DFT results

* Cd1 Ge3 Li2 (I-42d, no. 122): r²SCAN localized surface plasmon resonance quality factor −ε<sub>1</sub>/ε<sub>2</sub> at 300 nm 0.32, optical reflectivity at a wavelength of 300 nm 57 %, luminous transmittance in daylight (10 nm film) 26 %, reflectance contrast between polarisations at 300 nm 6 points